| formula | symmetry | case | method | remark | result |
|---|---|---|---|---|---|
| (0001) surface of β-Si3N4 with NH2 and NH coverages of 6.0 and 6.0 nm⁻² | - | N atom (in C4H12N2Sb; bonded to 2 C and Sb; one of 2 alike) of the adsorbed product of the step N-H* + Sb(NMe2)3 → N-Sb(NMe2)2* + HNMe2, adsorbed at a surface density of 0.67 × 10¹⁴ per cm² | HSE06 ΔSCF on r²SCAN+rVV10 geometries | not checked against measurements; the product may have lower forms; less sure, as electrons probably drifted into a level that the hole pulls down | core-level N 1s binding-energy shift (relative to N bonded to 2 C and Sb in gaseous Sb(NMe2)3) -1.11 eV |
| Ti2CN | I41/amd | Ga migration by the vacancy mechanism, an ordered alloy, on Ti's site, paired with a vacancy of Ti | r²SCAN | - | Bader atomic charge of gallium in the transition-state configuration 1.39 e; μ(Ga) at the transition state 0 Bohr magnetons; relaxation volume at the saddle point 6.1 Å^3; d_min(Ga-C) at the TS 1.96 Å; d_min(Ga-N) at the TS 2.08 Å; d_min(Ga-Ti) at the TS 2.51 Å |
| sinoite (disilicon dinitride oxide) | - | B-on-Si substitution adjacent to a P-on-Si substitution, charge +1, spin 1/2, about C1 symmetry, nucleus: O with 1 B at 1.43 Å and 1 Si at 1.62 Å, 2.47 Å from the atom with the most spin | HSE | not fully relaxed | integrated p spin density inside the atomic PAW sphere 0.044 electrons |
| the first transition state in the aqueous cleavage of the Si-Ge bond of Si(OH)2F-GeH3 (a cluster model of SiGe) by OH⁻ | - | 3 further explicit waters, etchant at 1 mol/L, associative path; at this point: Si-O forms | B3LYP-D4/C-PCM | - | Si–Ge_LG distance (LG: leaving group) 2.376 Å; imag. freq. (abs. value) 81 cm^-1; length of the forming Si–O bond 2.561 Å; attack angle relative to the bond to the leaving group 78 ° |
| reaction Cu(acac)2(g) → Cu(s) + 15/8 CH3CCH(g) + 2 CH2CO(g) + 3/8 CO2(g) + 5/4 H2O(g) | - | acac: acetylacetonate | ωB97M-V with measured sublimation enthalpies | this method missed its lab check | ΔH_298K for the reaction 5.22 eV |
| α-cristobalite SiO2(101) with 4.9 single silanols per nm² | - | C atom (bonded to H and 3 C; one of 3 alike) of intact adsorbed La(iPrCp)3, coverage 0.61 per nm² | r²SCAN ΔSCF on r²SCAN+rVV10 geometries | not checked against measurements | core-level C 1s binding-energy shift (relative to C bonded to H and 3 C in gaseous La(iPrCp)3, a mean over 3 such atoms) -0.45 eV; initial-state part of the C 1s shift (relative to C bonded to H and 3 C in gaseous La(iPrCp)3, a mean over 3 such atoms) 0.07 eV; final-state (screening) part of the C 1s shift (relative to C bonded to H and 3 C in gaseous La(iPrCp)3, a mean over 3 such atoms) -0.52 eV |
| bare, unpassivated (001) surface of the C54 polymorph of TiSi2 | - | surface Ti atom (bonded to 7 Si, and to F of the adsorbate; 0.1 Å above the adsorbate-free surface's top heavy atom) beside reacted SF4 (split into S (on Si and Ti), 3 × F (on Ti) and F (on Si and Ti)), adsorbed at a surface density of 0.64 × 10¹⁴ per cm² | r²SCAN ΔSCF on r²SCAN+rVV10 geometries | its lab check passed, but had no case like this; the thin slab distorts; the surface is metastable, as it has a lower form; other products may be lower | Ti 2p3/2 chemical shift referenced to the substrate's own Ti 2p3/2 line 1.15 eV; initial-state term of ΔE_B(Ti 2p3/2) relative to the substrate line 1.36 eV; core-hole screening contribution to the Ti 2p3/2 BE shift relative to the substrate signal -0.21 eV |
| MgO (magnesium monoxide) | - | Sc-on-Mg substitution adjacent to a Ti-on-Mg substitution, charge 0, spin 3/2, about C2v symmetry, nucleus: O with 5 Mg at 2.09 to 2.14 Å and 1 Sc at 2.13 Å, 3.55 Å from the atom with the most spin, mean of 2 alike | r²SCAN on HSE06 geometries | in a test radical the isotropic part was over 25% off the all-electron value | Fermi contact hyperfine coupling a_iso of ¹⁷O -1.26 MHz; axial component of the ¹⁷O hyperfine tensor, (A∥ − A_iso)/2 -0.69 MHz |
| Ge–Si scission in SiGe by F⁻(aq) with NH4⁺(aq) (cluster model: GeH(SiH3)(OH)-SiH3) | - | 3 additional explicit water molecules, 1 M preassociated etchant, direct pathway without adduct formation | r²SCAN-D4/SMD//B3LYP-D4 | this method missed its lab check | Gibbs free energy of the reactant complex relative to the separated reactants at 25 °C 21.0 kJ/mol; relative free energy of the post-cleavage intermediate carrying a new group on its center (25 °C, sum of isolated reactants set to zero) 130.9 kJ/mol; free energy of the hydrogen-transfer transition state TS2 with respect to the isolated reactants at 25 °C 121.6 kJ/mol; Gibbs free energy of the product complex relative to the separated reactants at 25 °C 18.2 kJ/mol |
| ZrC (zirconium(IV) carbide) | #225 | dissolved Zn, Δμ_i ≤ 0 and vacancy E_f ≥ 0 as the only bounds on the rich limits, no limits from other compounds | PBEsol on r²SCAN geometries | the same calculation in r2SCAN missed its lab check | activation energy for C-vacancy-mediated diffusion at equilibrium under Zr-rich conditions, referenced to the most stable site 3.10 eV; activation energy for C-vacancy-mediated diffusion at equilibrium under C-rich conditions, referenced to the most stable site 4.06 eV |
| Si-C bond rupture in the SiF3-CH2OH model cluster by F⁻(aq), representing a pristine or plasma-processed low-k film | - | with 3 extra explicit water molecules and 1 M etchant, via an associative route | ωB97M-V/C-PCM//B3LYP-D4 | this method missed its lab check; the change with temperature is unreliable | log10 of the Eyring rate constant per bond (s⁻¹) at 80 °C and 1 M etchant -5.4 |
| InN (indium mononitride) | #186 | cleavage on the (10-10) plane, hexagonal wurtzite, split between atomic layers originally 2.05 Å apart, In and N in both surface layers | r²SCAN | - | rigid decohesion energy at an opening of 0.15 Å 0.133 J m-2; rigid decohesion energy at an opening of 0.3 Å 0.431 J m-2; rigid decohesion energy at an opening of 0.45 Å 0.796 J m-2; rigid decohesion energy at an opening of 0.6 Å 1.169 J m-2; rigid decohesion energy at an opening of 0.8 Å 1.633 J m-2; rigid decohesion energy at an opening of 1.05 Å 2.117 J m-2 |
| reconstructed clean monoclinic HfO2(001) in which each replaced O then gave way to 2 F, at 0.9 per nm² | - | recoil ejection of F from the surface, fluorine at the very top of the slab, attached through 2 F–Hf bonds, recoiling perpendicularly outward, 0 K, 1.06 nm² cell | r²SCAN molecular dynamics | not checked against measurements; the fragment may still share charge with the slab where its flight was stopped | recoil energy threshold 8.36 eV; threshold recoil energy normalized to the frozen-atom removal energy 1.13 |
| hydroxylated wurtzite ZnO(10-10) with 3.0 on-top OH, 3.0 μ-OH and 3.0 H2O per square nanometre | - | C atom (in C3H9Si; bonded to 3 H and Si; one of 3 alike) of reacted SiMe3Cl (split into C3H10OSi (with OH from the slab, with no bond to the surface) and Cl (on Zn)), adsorbed at a surface density of 0.75 × 10¹⁴ per cm² | r²SCAN ΔSCF on r²SCAN+rVV10 geometries | not checked against measurements; other products may be lower | C 1s CLS (ref.: C bonded to 3 H and 1 Si in gas-phase TMSCl) -1.28 eV; initial-state C 1s binding energy shift vs. C bonded to 3 H and Si in gas-phase SiMe3Cl -0.32 eV; final-state effect in the C 1s core-level binding energy shift with respect to C coordinated to 3 H and Si in gas-phase TMCS -0.96 eV |
| the gas-phase ligand exchange ZrCl4 + Al(N(CH3)2)3 → Zr(N(CH3)2)Cl3 + Al(N(CH3)2)2Cl | - | - | PBE0-D3(BJ)//ωB97X-D3(BJ) | not checked against measurements | enthalpy change of the reaction at 298 K -25.8 kJ/mol |
| thermal ALD of Mo on Mo(111) using Mo(CO)6 and O3 | - | doses: 10 Pa for 2 s then 100 Pa for 10 s, with 5 s purges | a mean-field microkinetic model on optB88-vdW//rev-vdW-DF2 (worse than guessing on published processes) | this model missed its lab check; the model has no sink for the precursor's carbon, so any that stays limits growth; saturation is unsure, as dense layers rebuild the surface; self-limited growth, with solid MoO2 favoured | net Mo GPC at 100 °C 3.1 atoms/nm² |
| W (wolfram) | #223 | vacancy-mediated Ni diffusion, substitutional on the W site, paired with V_W | PBEsol on r²SCAN geometries | not checked against measurements | barrier to migration parallel to the (001) plane 2.87 eV; E_m (3D), upper bound 2.91 eV; peak energy of the highest impurity–vacancy exchange step, measured from the most strongly bound impurity–vacancy pair 2.84 eV; solute–vacancy binding energy (positive = attractive) 0.11 eV |
| 4H-carborundum | #186 | Mg-on-Si substitution adjacent to a P-on-Si substitution, 4H polytype, charge +1, spin 1, on the quasi-cubic site of Si and the quasi-cubic site of Si, about C1 symmetry, nucleus: C with 3 Si at 1.85 to 1.87 Å and 1 Mg at 2.15 Å, with the most spin | HSE | - | smallest-magnitude principal value of the ¹³C hyperfine tensor -2.40 MHz; principal ¹³C hyperfine coupling constant of intermediate magnitude -3.52 MHz; ¹³C hyperfine tensor eigenvalue with the largest absolute value 71.1 MHz; core-polarization contribution to the ¹³C isotropic hyperfine coupling constant -28.9 MHz |
| adsorbate-free Co(0001) | - | C atom (bonded to 2 H, C and Ga; C-C 1.52 Å, C-Ga 2.00 Å) of intact adsorbed GaEt3, adsorbed at a surface density of 1.19 × 10¹⁴ per cm² | PBEsol ΔSCF on r²SCAN+rVV10 geometries | its lab check passed, but had no case like this; at best metastable, as a reacted form is lower | C 1s core-level binding energy relative to E_F (calibrated against one experimental peak) 283.32 eV |
| Si3Ge (P-4m2) with a substitutional Cd concentration of 7.5×10²⁰/cm³ (2.08% of Si lattice sites) | - | ordered alloy, periodic neutral dopants, site beside 2 Si and 2 Ge, undoped r2SCAN lattice, site symmetry mm2, no SOC | HSE06 on r²SCAN geometries | not checked against measurements; another form is close in energy, and other methods may prefer it | distance of E_F below the VB edge (undoped host, equal number of holes, jellium countercharge) 0.446 eV |
| bare Rh(111) | - | I atom (bonded to Ti, and to 3 Rh of the surface; one of 3 alike) of intact adsorbed TiI4, coverage 1.01 per nm² | r²SCAN+rVV10 | partly dissociated, with a bond stretched by over 18%; at best metastable, as a reacted form is lower | length of the I–Ti bond 3.09 Å; minimum adsorbate–substrate bond length d(I–Rh) 2.63 Å; distance from I to the farthest surface Rh atom bonded to it 2.91 Å; perpendicular height above the outermost heavy atom of the adsorbate-free substrate 2.3 Å |
| single zirconium atom on the (110) face of aluminum | - | - | transition-state theory on PBEsol with r²SCAN+rVV10's prefactor | the same calculation in r2SCAN+rVV10 missed its lab check on barriers; the adatom is metastable, as it's lower once it enters or rearranges the surface; the prefactor is assumed, and may be tenfold off; only a scale, as the barrier is under 3 kT | k_ex per path, adatom ↔ surface atom (T = 25 °C) 2.2e+11 s⁻¹; k_ex per path, adatom ↔ surface atom (T = 100 °C) 3.9e+11 s⁻¹; k_ex per path, adatom ↔ surface atom (T = 250 °C) 7.2e+11 s⁻¹; k_ex per path, adatom ↔ surface atom (T = 400 °C) 1e+12 s⁻¹ |
| adsorbed H2 on Ru(0001) with preadsorbed PF3 at 2.9 per nm² | - | supercell area of 1.02 nm² | rev-vdW-DF2 | this method missed its lab check on clean surfaces; it may split as it lands | weakening of adsorption relative to the clean surface (positive if weaker) -0.01 eV |
| Sb_Si at the coincidence-site-lattice interface between Si-terminated CoSi2(111) and bcc Ta(110) | - | solute coverage 1 atom per 1.22 nm², 5:8 coincidence cell, 24.7° rotation, Ta strained 0.5% and -1.5% | GGA-PBEsol | the same calculation in r2SCAN missed its lab check; an idealized interface, with no sites tried inside the Ta; the conductor would break within itself first | effect of solute on work of separation, per solute atom, Rice-Wang (positive = cohesion-enhancing, negative = embrittling), Ta-side fracture surface carrying the solute -1.73 eV |